{"formula": "H_i in the interfacial region of GeO2 on Ge(001)", "case": "2.5 Å on the Ge side of interface 2, coordinated by 1 O at charge +1 and by 1 Ge at charge -1", "xc": "HSE06", "remark": "one site in one model; shallow levels aren't counted; includes a wider rearrangement of the stack; its depth differs with its charge", "most stable defect charge state with the Fermi energy at the top of the germanium valence band [e]": 1, "thermodynamically stable charge state for E_F at the Ge CBM [e]": -1}